α-cristobalite SiO2(101) with 4.9 single silanols per nm², band of the Si-O stretch of OH bonded to Si (mixed with the motion of the slab's own bonds; the higher in wavenumber of 2 such; one mode per cell) at the reacting site before the step O-HfCl3* + H2O2 → O-HfCl2(OOH)* + HCl (earlier: HfCl4 binds at O-H and loses Cl as HCl), 1.6 nm² cell | DFT (PBEsol) (remark: not checked against measurements; rough, from few k-points) | per-cell infrared absorption intensity summed over x and y in the surface plane: 140 km/mol